Simulation summary

* Au2InGa4 (C2/m): PBEsol density 9.592 g/cm³, mean distance to the nearest neighbour 2.677 Å, lattice constant a 9.141 Å, lattice constant b 5.239 Å, lattice constant c 6.455 Å, β of the conventional cell 118.1 °